Simulation summary

1. bare α-Al2O3(0001), surface Al atom (bonded to 3 O, and to O of the adsorbate; 0.3 Å above the adsorbate-free surface's top heavy atom; one of 3 alike) beside intact adsorbed Ti(OMe)4, coverage 0.73 per nm²: r2SCAN+rVV10 shortest bond length Al-O 1.71 Å, longest bond length Al-O 1.78 Å, bond length Al-O (to the adsorbate) 1.81 Å